Relaxed structures from a DFT study of Co(CO)4 adsorbed on Co/Si-terminated CoSi(100) precovered with 3.4 CO per nm²

They can include metastable forms and reference structures, such as a clean host or a free molecule. Learned potentials proposed many of the starting structures, and made any amorphous part.

A slab (C8Co49O8Si48), relaxed in rev-vdW-DF2 with the first 48 atoms held:
113
Lattice="12.4992 0 0 -3.1248 9.3744 0 0 0 27.5" pbc="T T F"
Co 0 2.219 6
Co 6.25 2.219 6
Co 3.125 5.344 6
Co 9.374 5.344 6
Co 0 8.469 6
Co 6.25 8.469 6
Si 0.983 0 6.055
Si 7.232 0 6.055
Si 4.107 3.125 6.055
Si 10.357 3.125 6.055
Si 0.983 6.25 6.055
Si 7.232 6.25 6.055
Si 4.687 0.58 6.874
Si 10.937 0.58 6.874
Co 2.468 1.562 6.929
Co 8.718 1.562 6.929
Si 1.562 3.704 6.874
Si 7.812 3.704 6.874
Co -0.657 4.687 6.929
Co 5.593 4.687 6.929
Si -1.562 6.829 6.874
Si 4.687 6.829 6.874
Co 2.468 7.812 6.929
Co 8.718 7.812 6.929
Co 4.687 2.468 8.21
Co 10.937 2.468 8.21
Co 1.562 5.593 8.21
Co 7.812 5.593 8.21
Co -1.562 8.718 8.21
Co 4.687 8.718 8.21
Si 0.58 1.562 8.264
Si 6.829 1.562 8.264
Si 3.704 4.687 8.264
Si 9.954 4.687 8.264
Si 0.58 7.812 8.264
Si 6.829 7.812 8.264
Co 5.344 0 9.138
Co 11.594 0 9.138
Si 3.125 0.983 9.084
Si 9.374 0.983 9.084
Co 2.219 3.125 9.138
Co 8.469 3.125 9.138
Si 0 4.107 9.084
Si 6.25 4.107 9.084
Co -0.906 6.25 9.138
Co 5.344 6.25 9.138
Si 3.125 7.232 9.084
Si 9.374 7.232 9.084
Co 0.016 2.211 10.412
Co 6.259 2.234 10.418
Co 3.142 5.351 10.422
Co 9.388 5.351 10.421
Co 0.011 8.47 10.421
Co 6.266 8.47 10.419
Si 0.989 0 10.495
Si 7.235 0.017 10.477
Si 4.114 3.139 10.508
Si 10.354 3.13 10.484
Si 0.988 6.243 10.493
Si 7.232 6.24 10.501
Si 4.709 0.571 11.294
Si 10.96 0.569 11.283
Co 2.467 1.566 11.34
Co 8.71 1.57 11.332
Si 1.579 3.689 11.305
Si 7.804 3.684 11.327
Co -0.639 4.653 11.293
Si -1.551 6.805 11.303
Si 4.708 6.812 11.301
Co 2.46 7.815 11.33
Co 5.582 4.677 11.406
Co 8.726 7.807 11.353
Co 4.739 2.429 12.61
Co 10.992 2.45 12.581
Co 1.612 5.563 12.618
Co 7.838 5.553 12.603
Co -1.514 8.71 12.615
Co 4.719 8.729 12.565
Si 6.853 7.76 12.803
Si 0.593 1.504 12.862
Si 6.837 1.53 12.917
Si 3.746 4.606 12.932
Si 9.974 4.639 12.859
Si 0.601 7.743 12.854
Si 3.216 0.88 13.425
Si 9.461 0.872 13.404
Si 0.057 4.046 13.431
Co -0.922 6.165 13.415
Si 3.199 7.14 13.399
Co 8.539 2.971 13.546
Co 5.326 6.26 13.545
Si 9.47 7.128 13.473
Co 8.476 9.252 13.547
Co 2.233 2.965 13.571
Co 2.231 9.214 13.565
Si 6.344 4.079 13.658
C 5.504 6.962 15.243
C 2.192 2.932 15.323
C 8.792 2.96 15.279
C 2.211 8.971 15.308
C 8.558 9.361 15.304
Co 5.669 5.029 15.753
O 5.539 7.964 15.867
C 5.649 3.3 16.082
O 8.999 2.918 16.414
O 2.158 8.717 16.432
O 11.744 0.085 16.451
O 5.658 2.213 16.469
O 2.149 2.88 16.476
C 7.223 5.515 16.503
C 4.238 5.382 16.775
O 8.198 5.879 16.991
O 3.347 5.618 17.461

A slab (C8Co49O8Si48), relaxed in rev-vdW-DF2 with the first 48 atoms held:
113
Lattice="12.4992 0 0 -3.1248 9.3744 0 0 0 27.5" pbc="T T F"
Co 0 2.219 6
Co 6.25 2.219 6
Co 3.125 5.344 6
Co 9.374 5.344 6
Co 0 8.469 6
Co 6.25 8.469 6
Si 0.983 0 6.055
Si 7.232 0 6.055
Si 4.107 3.125 6.055
Si 10.357 3.125 6.055
Si 0.983 6.25 6.055
Si 7.232 6.25 6.055
Si 4.687 0.58 6.874
Si 10.937 0.58 6.874
Co 2.468 1.562 6.929
Co 8.718 1.562 6.929
Si 1.562 3.704 6.874
Si 7.812 3.704 6.874
Co -0.657 4.687 6.929
Co 5.593 4.687 6.929
Si -1.562 6.829 6.874
Si 4.687 6.829 6.874
Co 2.468 7.812 6.929
Co 8.718 7.812 6.929
Co 4.687 2.468 8.21
Co 10.937 2.468 8.21
Co 1.562 5.593 8.21
Co 7.812 5.593 8.21
Co -1.562 8.718 8.21
Co 4.687 8.718 8.21
Si 0.58 1.562 8.264
Si 6.829 1.562 8.264
Si 3.704 4.687 8.264
Si 9.954 4.687 8.264
Si 0.58 7.812 8.264
Si 6.829 7.812 8.264
Co 5.344 0 9.138
Co 11.594 0 9.138
Si 3.125 0.983 9.084
Si 9.374 0.983 9.084
Co 2.219 3.125 9.138
Co 8.469 3.125 9.138
Si 0 4.107 9.084
Si 6.25 4.107 9.084
Co -0.906 6.25 9.138
Co 5.344 6.25 9.138
Si 3.125 7.232 9.084
Si 9.374 7.232 9.084
Co 0.016 2.211 10.412
Co 6.259 2.234 10.419
Co 3.142 5.351 10.422
Co 9.388 5.351 10.421
Co 0.01 8.469 10.421
Co 6.266 8.47 10.418
Si 0.989 0 10.496
Si 7.235 0.017 10.477
Si 4.114 3.139 10.508
Si 10.354 3.13 10.484
Si 0.988 6.243 10.493
Si 7.232 6.239 10.501
Si 4.708 0.57 11.294
Si 10.96 0.569 11.283
Co 2.467 1.565 11.34
Co 8.71 1.57 11.332
Si 1.579 3.689 11.305
Si 7.804 3.684 11.327
Co -0.639 4.653 11.293
Si -1.552 6.804 11.303
Si 4.708 6.812 11.301
Co 2.46 7.815 11.329
Co 5.582 4.677 11.406
Co 8.726 7.806 11.353
Co 4.738 2.429 12.61
Co 10.991 2.45 12.582
Co 1.612 5.562 12.618
Co 7.838 5.553 12.603
Co -1.514 8.71 12.615
Co 4.719 8.729 12.564
Si 6.853 7.76 12.803
Si 0.593 1.504 12.862
Si 6.836 1.529 12.915
Si 3.747 4.605 12.935
Si 9.973 4.638 12.862
Si 0.601 7.743 12.855
Si 3.217 0.879 13.427
Si 9.461 0.872 13.404
Si 0.057 4.046 13.43
Co -0.923 6.165 13.415
Si 3.199 7.139 13.398
Co 8.536 2.97 13.548
Co 5.326 6.26 13.543
Si 9.469 7.127 13.473
Co 8.476 9.252 13.547
Co 2.232 2.964 13.571
Co 2.232 9.213 13.565
Si 6.344 4.08 13.658
C 5.507 6.963 15.241
C 2.182 2.931 15.323
C 8.772 2.947 15.282
C 2.222 8.965 15.307
C 8.558 9.358 15.304
Co 5.657 5.028 15.752
O 5.547 7.964 15.865
C 5.615 3.298 16.076
O 8.961 2.895 16.421
O 2.18 8.707 16.431
O 11.746 0.081 16.451
O 5.605 2.211 16.461
O 2.131 2.882 16.476
C 7.21 5.502 16.512
C 4.228 5.389 16.772
O 8.184 5.859 17.009
O 3.338 5.627 17.458

A slab (C8Co49O8Si48), relaxed in rev-vdW-DF2 with the first 48 atoms held:
113
Lattice="12.4992 0 0 -3.1248 9.3744 0 0 0 27.5" pbc="T T F"
Co 0 2.219 6
Co 6.25 2.219 6
Co 3.125 5.344 6
Co 9.374 5.344 6
Co 0 8.469 6
Co 6.25 8.469 6
Si 0.983 0 6.055
Si 7.232 0 6.055
Si 4.107 3.125 6.055
Si 10.357 3.125 6.055
Si 0.983 6.25 6.055
Si 7.232 6.25 6.055
Si 4.687 0.58 6.874
Si 10.937 0.58 6.874
Co 2.468 1.562 6.929
Co 8.718 1.562 6.929
Si 1.562 3.704 6.874
Si 7.812 3.704 6.874
Co -0.657 4.687 6.929
Co 5.593 4.687 6.929
Si -1.562 6.829 6.874
Si 4.687 6.829 6.874
Co 2.468 7.812 6.929
Co 8.718 7.812 6.929
Co 4.687 2.468 8.21
Co 10.937 2.468 8.21
Co 1.562 5.593 8.21
Co 7.812 5.593 8.21
Co -1.562 8.718 8.21
Co 4.687 8.718 8.21
Si 0.58 1.562 8.264
Si 6.829 1.562 8.264
Si 3.704 4.687 8.264
Si 9.954 4.687 8.264
Si 0.58 7.812 8.264
Si 6.829 7.812 8.264
Co 5.344 0 9.138
Co 11.594 0 9.138
Si 3.125 0.983 9.084
Si 9.374 0.983 9.084
Co 2.219 3.125 9.138
Co 8.469 3.125 9.138
Si 0 4.107 9.084
Si 6.25 4.107 9.084
Co -0.906 6.25 9.138
Co 5.344 6.25 9.138
Si 3.125 7.232 9.084
Si 9.374 7.232 9.084
Co 0.02 2.229 10.418
Co 6.258 2.223 10.42
Co 3.101 5.343 10.45
Co 9.399 5.348 10.427
Co 0.018 8.451 10.43
Co 6.256 8.469 10.409
Si 0.99 0.001 10.479
Si 7.228 0.001 10.488
Si 4.104 3.126 10.488
Si 10.362 3.141 10.476
Si 0.98 6.244 10.545
Si 7.24 6.257 10.475
Si 10.951 0.55 11.281
Si 4.691 0.57 11.296
Co 2.473 1.546 11.299
Co 8.704 1.569 11.338
Si 1.581 3.709 11.309
Si 7.834 3.695 11.282
Co 5.582 4.697 11.319
Si -1.54 6.814 11.313
Si 4.693 6.822 11.286
Co 8.718 7.811 11.329
Co -0.629 4.694 11.359
Co 2.465 7.776 11.428
Co 10.922 2.401 12.558
Co 4.72 2.476 12.606
Co 7.851 5.565 12.576
Co -1.526 8.715 12.598
Co 4.756 8.708 12.593
Si 6.849 1.52 12.831
Si 6.864 7.754 12.832
Si 0.6 1.472 12.864
Si 3.755 4.646 12.864
Si 9.968 4.625 12.872
Co 1.589 5.59 12.921
Si 0.576 7.838 12.876
Si 9.442 0.876 13.443
Si 3.171 0.959 13.444
Co 2.179 3.058 13.428
Si -0.019 3.827 13.365
Si 6.32 4.012 13.399
Si 9.444 7.131 13.419
Co 5.415 6.13 13.52
Co 2.232 9.341 13.512
Co 8.473 2.988 13.56
Co -0.95 6.196 13.585
Si 3.332 7.275 13.592
Co 8.484 9.224 13.562
C 1.869 5.918 14.705
O 2.705 6.716 15.229
C 5.448 0.176 15.255
C 8.391 3.128 15.309
Co 0.541 4.822 15.313
C 5.578 6.234 15.259
C 8.602 9.224 15.316
C -0.848 6.471 15.382
C -0.571 3.56 15.931
O 5.52 0.356 16.393
O 5.703 6.324 16.404
O -1.11 7.046 16.367
O 11.273 2.775 16.457
O 8.284 3.244 16.453
O 8.678 9.186 16.466
C 1.331 4.914 16.89
O 1.86 4.96 17.907

A slab (C8Co49O8Si48), relaxed in rev-vdW-DF2 with the first 48 atoms held:
113
Lattice="12.4992 0 0 -3.1248 9.3744 0 0 0 27.5" pbc="T T F"
Co 0 2.219 6
Co 6.25 2.219 6
Co 3.125 5.344 6
Co 9.374 5.344 6
Co 0 8.469 6
Co 6.25 8.469 6
Si 0.983 0 6.055
Si 7.232 0 6.055
Si 4.107 3.125 6.055
Si 10.357 3.125 6.055
Si 0.983 6.25 6.055
Si 7.232 6.25 6.055
Si 4.687 0.58 6.874
Si 10.937 0.58 6.874
Co 2.468 1.562 6.929
Co 8.718 1.562 6.929
Si 1.562 3.704 6.874
Si 7.812 3.704 6.874
Co -0.657 4.687 6.929
Co 5.593 4.687 6.929
Si -1.562 6.829 6.874
Si 4.687 6.829 6.874
Co 2.468 7.812 6.929
Co 8.718 7.812 6.929
Co 4.687 2.468 8.21
Co 10.937 2.468 8.21
Co 1.562 5.593 8.21
Co 7.812 5.593 8.21
Co -1.562 8.718 8.21
Co 4.687 8.718 8.21
Si 0.58 1.562 8.264
Si 6.829 1.562 8.264
Si 3.704 4.687 8.264
Si 9.954 4.687 8.264
Si 0.58 7.812 8.264
Si 6.829 7.812 8.264
Co 5.344 0 9.138
Co 11.594 0 9.138
Si 3.125 0.983 9.084
Si 9.374 0.983 9.084
Co 2.219 3.125 9.138
Co 8.469 3.125 9.138
Si 0 4.107 9.084
Si 6.25 4.107 9.084
Co -0.906 6.25 9.138
Co 5.344 6.25 9.138
Si 3.125 7.232 9.084
Si 9.374 7.232 9.084
Co 0.013 2.223 10.422
Co 6.262 2.233 10.419
Co 3.145 5.349 10.417
Co 9.384 5.332 10.41
Co 0.008 8.473 10.422
Co 6.266 8.475 10.424
Si 7.235 0.021 10.479
Si 4.118 3.138 10.507
Si 10.354 3.131 10.5
Si 7.229 6.23 10.495
Si 0.988 6.25 10.486
Si -2.138 9.373 10.494
Si 4.708 0.57 11.295
Si 10.957 0.561 11.292
Co 2.464 1.566 11.345
Co 8.717 1.566 11.349
Si 1.588 3.691 11.293
Si 7.806 3.682 11.326
Co -0.659 4.693 11.34
Si -1.556 6.812 11.302
Si 4.707 6.813 11.3
Co 2.453 7.815 11.323
Co 8.739 7.769 11.292
Co 5.589 4.679 11.406
Co 4.735 2.428 12.609
Co 10.995 2.461 12.607
Co 1.617 5.558 12.595
Co 7.851 5.561 12.606
Co -1.524 8.693 12.62
Co 4.705 8.728 12.561
Si 0.591 7.728 12.847
Si 6.851 7.781 12.795
Si 0.605 1.497 12.867
Si 6.834 1.522 12.919
Si 3.75 4.612 12.926
Si 9.967 4.635 12.878
Si 3.21 0.876 13.427
Si 9.481 0.869 13.445
Si 0.085 4.013 13.425
Si 3.196 7.138 13.39
Si 9.429 7.154 13.436
Co 8.457 9.284 13.404
Co 8.519 2.981 13.547
Co 5.327 6.266 13.539
Co 2.234 2.979 13.571
Co -0.878 6.103 13.562
Co 2.219 9.204 13.566
Si 6.34 4.086 13.657
C 5.508 6.969 15.237
C 2.191 2.931 15.322
C 8.725 2.928 15.286
C -0.807 6.241 15.315
C 2.212 8.961 15.31
Co 5.643 5.032 15.745
O 5.543 7.967 15.865
C 5.579 3.303 16.068
O 8.893 2.867 16.427
O 2.168 8.702 16.433
O 5.546 2.215 16.451
O 2.139 2.875 16.475
C 7.192 5.492 16.524
O -0.75 6.345 16.462
C 4.194 5.401 16.735
O 8.164 5.836 17.032
O 3.284 5.645 17.392

A slab (C8Co49O8Si48), relaxed in rev-vdW-DF2 with the first 48 atoms held:
113
Lattice="12.4992 0 0 -3.1248 9.3744 0 0 0 27.5" pbc="T T F"
Co 0 2.219 6
Co 6.25 2.219 6
Co 3.125 5.344 6
Co 9.374 5.344 6
Co 0 8.469 6
Co 6.25 8.469 6
Si 0.983 0 6.055
Si 7.232 0 6.055
Si 4.107 3.125 6.055
Si 10.357 3.125 6.055
Si 0.983 6.25 6.055
Si 7.232 6.25 6.055
Si 4.687 0.58 6.874
Si 10.937 0.58 6.874
Co 2.468 1.562 6.929
Co 8.718 1.562 6.929
Si 1.562 3.704 6.874
Si 7.812 3.704 6.874
Co -0.657 4.687 6.929
Co 5.593 4.687 6.929
Si -1.562 6.829 6.874
Si 4.687 6.829 6.874
Co 2.468 7.812 6.929
Co 8.718 7.812 6.929
Co 4.687 2.468 8.21
Co 10.937 2.468 8.21
Co 1.562 5.593 8.21
Co 7.812 5.593 8.21
Co -1.562 8.718 8.21
Co 4.687 8.718 8.21
Si 0.58 1.562 8.264
Si 6.829 1.562 8.264
Si 3.704 4.687 8.264
Si 9.954 4.687 8.264
Si 0.58 7.812 8.264
Si 6.829 7.812 8.264
Co 5.344 0 9.138
Co 11.594 0 9.138
Si 3.125 0.983 9.084
Si 9.374 0.983 9.084
Co 2.219 3.125 9.138
Co 8.469 3.125 9.138
Si 0 4.107 9.084
Si 6.25 4.107 9.084
Co -0.906 6.25 9.138
Co 5.344 6.25 9.138
Si 3.125 7.232 9.084
Si 9.374 7.232 9.084
Co 0.012 2.223 10.422
Co 6.261 2.233 10.419
Co 3.145 5.349 10.417
Co 9.384 5.332 10.41
Co 0.008 8.473 10.422
Co 6.266 8.475 10.424
Si 7.235 0.021 10.479
Si 4.118 3.138 10.507
Si 10.354 3.131 10.5
Si 0.987 6.25 10.486
Si 7.229 6.229 10.496
Si -2.138 9.373 10.494
Si 4.707 0.57 11.295
Si 10.956 0.561 11.293
Co 2.463 1.565 11.345
Co 8.716 1.566 11.35
Si 1.588 3.69 11.293
Si 7.806 3.683 11.327
Co -0.659 4.693 11.34
Si -1.557 6.812 11.302
Si 4.707 6.813 11.299
Co 2.453 7.815 11.323
Co 8.738 7.769 11.292
Co 5.588 4.679 11.406
Co 4.735 2.428 12.609
Co 10.994 2.461 12.608
Co 1.617 5.557 12.595
Co 7.85 5.561 12.607
Co -1.525 8.693 12.62
Co 4.705 8.728 12.561
Si 0.591 7.728 12.846
Si 6.851 7.781 12.796
Si 0.604 1.496 12.865
Si 6.833 1.522 12.918
Si 3.75 4.611 12.93
Si 9.966 4.635 12.879
Si 3.21 0.875 13.427
Si 9.481 0.869 13.446
Si 0.084 4.013 13.424
Si 3.196 7.138 13.388
Si 9.428 7.154 13.436
Co 8.457 9.284 13.404
Co 8.516 2.98 13.549
Co 5.326 6.266 13.538
Co 2.232 2.978 13.571
Co -0.878 6.103 13.562
Co 2.219 9.203 13.565
Si 6.339 4.086 13.658
C 5.507 6.966 15.237
C 2.176 2.921 15.322
C 8.709 2.925 15.289
C -0.808 6.24 15.315
C 2.215 8.957 15.309
Co 5.618 5.026 15.742
O 5.548 7.962 15.867
C 5.541 3.296 16.062
O 5.497 2.209 16.445
O 8.864 2.861 16.432
O 2.175 8.696 16.431
O 2.112 2.858 16.473
O -0.751 6.344 16.462
C 7.152 5.475 16.556
C 4.155 5.4 16.71
O 8.112 5.811 17.092
O 3.237 5.644 17.356

A slab (C8Co49O8Si48), relaxed in rev-vdW-DF2 with the first 48 atoms held:
113
Lattice="12.4992 0 0 -3.1248 9.3744 0 0 0 27.5" pbc="T T F"
Co 0 2.219 6
Co 6.25 2.219 6
Co 3.125 5.344 6
Co 9.374 5.344 6
Co 0 8.469 6
Co 6.25 8.469 6
Si 0.983 0 6.055
Si 7.232 0 6.055
Si 4.107 3.125 6.055
Si 10.357 3.125 6.055
Si 0.983 6.25 6.055
Si 7.232 6.25 6.055
Si 4.687 0.58 6.874
Si 10.937 0.58 6.874
Co 2.468 1.562 6.929
Co 8.718 1.562 6.929
Si 1.562 3.704 6.874
Si 7.812 3.704 6.874
Co -0.657 4.687 6.929
Co 5.593 4.687 6.929
Si -1.562 6.829 6.874
Si 4.687 6.829 6.874
Co 2.468 7.812 6.929
Co 8.718 7.812 6.929
Co 4.687 2.468 8.21
Co 10.937 2.468 8.21
Co 1.562 5.593 8.21
Co 7.812 5.593 8.21
Co -1.562 8.718 8.21
Co 4.687 8.718 8.21
Si 0.58 1.562 8.264
Si 6.829 1.562 8.264
Si 3.704 4.687 8.264
Si 9.954 4.687 8.264
Si 0.58 7.812 8.264
Si 6.829 7.812 8.264
Co 5.344 0 9.138
Co 11.594 0 9.138
Si 3.125 0.983 9.084
Si 9.374 0.983 9.084
Co 2.219 3.125 9.138
Co 8.469 3.125 9.138
Si 0 4.107 9.084
Si 6.25 4.107 9.084
Co -0.906 6.25 9.138
Co 5.344 6.25 9.138
Si 3.125 7.232 9.084
Si 9.374 7.232 9.084
Co 0.017 2.227 10.434
Co 6.27 2.219 10.42
Co 9.393 5.348 10.417
Co 3.131 5.36 10.426
Co 0.016 8.467 10.418
Co 6.248 8.454 10.418
Si 0.986 0.005 10.493
Si 4.114 3.133 10.469
Si 10.365 3.119 10.489
Si 0.989 6.271 10.503
Si 7.232 6.257 10.491
Si 4.098 9.345 10.513
Si 4.691 0.57 11.291
Si 10.944 0.561 11.301
Co 8.736 1.51 11.29
Co 2.464 1.556 11.316
Si 1.58 3.694 11.313
Si 7.839 3.679 11.283
Co -0.659 4.687 11.342
Co 5.609 4.682 11.324
Si -1.538 6.819 11.296
Si 4.678 6.809 11.332
Co 8.711 7.818 11.334
Co 2.461 7.816 11.402
Co 10.969 2.434 12.609
Co 4.716 2.477 12.556
Co 1.592 5.595 12.604
Co 7.881 5.581 12.589
Co -1.512 8.693 12.604
Co 4.702 8.655 12.65
Si 6.863 1.512 12.797
Si 9.976 4.61 12.835
Si 3.715 4.68 12.777
Si 0.61 1.5 12.893
Si 0.609 7.753 12.911
Si 6.831 7.758 12.865
Si 3.187 0.93 13.423
Si 9.421 0.896 13.44
Co 8.458 3.029 13.396
Si 0.089 3.998 13.426
Si 6.358 3.971 13.416
Si 9.446 7.143 13.417
Co 2.22 3.056 13.5
Co 5.424 6.084 13.529
Co 2.24 9.345 13.524
Co -0.922 6.089 13.571
Co 8.488 9.23 13.561
Si 3.178 7.139 13.815
C 5.483 0.643 15.139
C 5.874 5.952 15.221
C -1.134 5.859 15.295
C 8.563 9.37 15.31
O 2.644 3.894 15.562
C 2.676 5.029 15.854
O 5.561 1.176 16.163
O 6.279 5.846 16.3
O -1.343 5.644 16.412
Co 2.688 6.703 16.389
C 1.149 7.631 16.4
O 11.743 0.098 16.458
C 4.054 7.853 16.453
O 0.197 8.265 16.53
O 4.906 8.622 16.562
C 2.704 6.317 18.13
O 2.725 6.055 19.246

A slab (C8Co49O8Si48, net moment 0.9 μB), relaxed in rev-vdW-DF2 with the first 48 atoms held:
113
Lattice="12.4992 0 0 -3.1248 9.3744 0 0 0 30" pbc="T T F"
Co 0 2.219 6
Co 6.25 2.219 6
Co 3.125 5.344 6
Co 9.374 5.344 6
Co 0 8.469 6
Co 6.25 8.469 6
Si 0.983 0 6.055
Si 7.232 0 6.055
Si 4.107 3.125 6.055
Si 10.357 3.125 6.055
Si 0.983 6.25 6.055
Si 7.232 6.25 6.055
Si 4.687 0.58 6.874
Si 10.937 0.58 6.874
Co 2.468 1.562 6.929
Co 8.718 1.562 6.929
Si 1.562 3.704 6.874
Si 7.812 3.704 6.874
Co -0.657 4.687 6.929
Co 5.593 4.687 6.929
Si -1.562 6.829 6.874
Si 4.687 6.829 6.874
Co 2.468 7.812 6.929
Co 8.718 7.812 6.929
Co 4.687 2.468 8.21
Co 10.937 2.468 8.21
Co 1.562 5.593 8.21
Co 7.812 5.593 8.21
Co -1.562 8.718 8.21
Co 4.687 8.718 8.21
Si 0.58 1.562 8.264
Si 6.829 1.562 8.264
Si 3.704 4.687 8.264
Si 9.954 4.687 8.264
Si 0.58 7.812 8.264
Si 6.829 7.812 8.264
Co 5.344 0 9.139
Co 11.594 0 9.139
Si 3.125 0.983 9.084
Si 9.374 0.983 9.084
Co 2.219 3.125 9.139
Co 8.469 3.125 9.139
Si 0 4.107 9.084
Si 6.25 4.107 9.084
Co -0.906 6.25 9.139
Co 5.344 6.25 9.139
Si 3.125 7.232 9.084
Si 9.374 7.232 9.084
Co 0.013 2.23 10.433
Co 6.263 2.23 10.431
Co 3.138 5.347 10.423
Co 9.387 5.347 10.423
Co 0.012 8.46 10.413
Co 6.261 8.459 10.413
Si 0.983 0.004 10.485
Si 7.233 0.003 10.484
Si 4.112 3.132 10.498
Si 10.361 3.131 10.499
Si 0.987 6.251 10.499
Si 7.236 6.251 10.499
Si 4.695 0.569 11.302
Si 10.944 0.569 11.302
Co 2.479 1.531 11.296
Co 8.729 1.53 11.295
Si 1.578 3.687 11.306
Si 7.827 3.686 11.305
Si -1.545 6.819 11.293
Si 4.704 6.818 11.294
Co 2.465 7.82 11.34
Co 8.714 7.82 11.339
Co -0.656 4.692 11.366
Co 5.594 4.691 11.365
Co 4.718 2.449 12.611
Co 10.968 2.45 12.614
Co 1.619 5.59 12.616
Co 7.868 5.59 12.616
Co -1.513 8.703 12.592
Co 4.736 8.703 12.593
Si 0.6 1.508 12.869
Si 6.851 1.51 12.867
Si 3.736 4.625 12.885
Si 9.986 4.627 12.884
Si 0.599 7.765 12.865
Si 6.847 7.765 12.866
Si 3.185 0.921 13.434
Si 9.434 0.921 13.433
Co 2.202 3.042 13.423
Co 8.452 3.043 13.417
Si 3.21 7.149 13.431
Si 9.459 7.148 13.428
Si 0.102 4.016 13.475
Si 6.352 4.014 13.475
Co -0.886 6.143 13.559
Co 5.363 6.14 13.558
Co 2.245 9.243 13.561
Co 8.495 9.243 13.558
C 5.454 0.027 15.308
C 11.728 0.028 15.301
C -0.785 6.271 15.307
C 5.473 6.261 15.306
O 11.81 0.149 16.446
O 5.51 0.145 16.455
O -0.709 6.388 16.453
O 5.563 6.375 16.451
O 3.782 3.105 16.985
C 3.712 2.76 18.086
C 4.708 0.844 19.809
Co 3.499 2.171 19.758
O 5.496 0.008 19.867
C 2.038 1.303 20.323
O 1.074 0.747 20.618
C 3.413 3.699 20.707
O 3.385 4.665 21.33
